We ran r2SCAN+rVV10 on an Ru monomer at a B step, the kind with triangular microfacets, on Ru(0001) (remark: this method missed its lab check on barriers; the program warned about an electronic state; functionals disagree on its spin; the slab's magnetism may be an artefact) and found that its upper-terrace surface diffusion activation energy, hop mechanism is 0.502 eV, its step-edge diffusion barrier (hopping along the step's foot) is 0.653 eV, its descent saddle-point energy for the hop mechanism, relative to the upper-edge adsorption site is 0.601 eV, its saddle-point energy for hopping down the step relative to the terrace-diffusion saddle point is 0.336 eV, its Ea for step descent by exchange (initial state at the upper step edge) is 0.504 eV and its additional step-edge barrier for exchange descent, taken as descent saddle energy minus terrace saddle energy is 0.240 eV. When an isolated Ir atom adsorbed at the B-type ledge of Cu(111) (triangular microfacet geometry) is calculated with r2SCAN+rVV10 (remark: this method missed its lab check on barriers; the adatom is metastable, as it's lower once it enters or rearranges the surface), the upper-terrace surface diffusion activation energy, hop mechanism is 0.082 eV, the step-edge diffusion barrier (hopping along the step's foot) is 0.537 eV, the descent saddle-point energy for the hop mechanism, relative to the upper-edge adsorption site is 0.897 eV, the saddle-point energy for hopping down the step relative to the terrace-diffusion saddle point is 0.815 eV, the Ea for step descent by exchange (initial state at the upper step edge) is 0.042 eV and the additional step-edge barrier for exchange descent, taken as descent saddle energy minus terrace saddle energy is -0.041 eV. We ran r2SCAN+rVV10 on a single Ir adatom at an A-type step on Ir(111) with 50% Ta in the edge row, at every other site (remark: this method missed its lab check on barriers; the added element's arrangement is assumed) and found that its upper-terrace surface diffusion activation energy, hop mechanism is 0.462 eV, its step-edge diffusion barrier (hopping along the step's foot) is 1.364 eV, its descent saddle-point energy for the hop mechanism, relative to the upper-edge adsorption site is 0.595 eV, its saddle-point energy for hopping down the step relative to the terrace-diffusion saddle point is -0.769 eV, its Ea for step descent by exchange (initial state at the upper step edge) is 0.510 eV and its additional step-edge barrier for exchange descent, taken as descent saddle energy minus terrace saddle energy is -0.855 eV.